PET-OMat-S (machine-learned potential) gives Cs2Pt2NiSe4 (Fmmm) a formation energy of -0.70 eV/atom.